{"formula": "Li2Mg3BeIn2Te8", "sg": "C2", "xc": "r2SCAN+rVV10", "bulk modulus [GPa]": 35}
{"formula": "BaLa3Cu4O12", "sg": "Im-3", "xc": "r²SCAN", "bulk modulus [GPa]": 166}
{"formula": "Na4Mo3Te5", "sg": "P2_1/c", "xc": "r²SCAN", "bulk modulus [GPa]": 24}
{"formula": "Ba3Cr2O8 (barium chromate(V))", "sg": "C2", "xc": "r2SCAN+U", "bulk modulus [GPa]": 79}
{"formula": "ScCo7Ga16", "sg": "P1", "xc": "r²SCAN", "bulk modulus [GPa]": 102}
{"formula": "Ba3GeO", "sg": "Pnma", "xc": "r²SCAN", "bulk modulus [GPa]": 40}
{"formula": "Rh2Mo3O12", "sg": "Pbcn", "xc": "r2SCAN+U", "bulk modulus [GPa]": 42}
{"formula": "Gd16Si8O37", "sg": "P1", "xc": "r²SCAN", "bulk modulus [GPa]": 121}
{"formula": "CaMg4Se4S", "sg": "I4/m", "xc": "r2SCAN+rVV10", "bulk modulus [GPa]": 66}
{"formula": "NiAs-type manganese antimonide", "xc": "r²SCAN", "bulk modulus [GPa]": 54}
{"formula": "CuCo2O4H", "sg": "R-3m", "xc": "r2SCAN+U", "bulk modulus [GPa]": 216}
{"formula": "Sc8C5F3", "sg": "P-4m2", "xc": "GGA-PBEsol", "bulk modulus [GPa]": 132}
{"formula": "Na2SnSe3", "sg": "Cmc21", "xc": "r2SCAN+rVV10", "bulk modulus [GPa]": 24}
{"formula": "Al8SnO14", "sg": "C2/m", "xc": "r²SCAN", "bulk modulus [GPa]": 134}
{"formula": "wurtzite aluminum antimonide", "sg": "P6_3mc", "xc": "r²SCAN", "bulk modulus [GPa]": 56, "measured": "AlSb (zincblende, F-43m): bulk modulus = 58 GPa"}
{"formula": "Y4GaTe3", "sg": "P6_3/mmc", "xc": "r²SCAN", "bulk modulus [GPa]": 60}
{"formula": "CoMnScSbO6", "sg": "R3", "xc": "r²SCAN", "bulk modulus [GPa]": 185}
{"formula": "BaSc3Ru2Ge", "sg": "I4/mmm", "xc": "r²SCAN", "bulk modulus [GPa]": 26}
{"formula": "rhombohedral RbGeI3", "sg": "R3m", "xc": "r2SCAN+rVV10", "bulk modulus [GPa]": 14}
{"formula": "NaScBi", "sg": "I4/mmm", "xc": "r2SCAN+rVV10", "bulk modulus [GPa]": 32}
{"formula": "WNiB", "sg": "C2/m", "xc": "r²SCAN", "bulk modulus [GPa]": 326}
{"formula": "Sr2Th2FeIr5", "sg": "C2/m", "xc": "r²SCAN", "bulk modulus [GPa]": 105}
{"formula": "Ni8IrAl8Si2", "sg": "R-3m", "xc": "GGA-PBEsol", "bulk modulus [GPa]": 174}
{"formula": "W2Mo3Si3", "sg": "I4/m", "xc": "r²SCAN", "bulk modulus [GPa]": 270}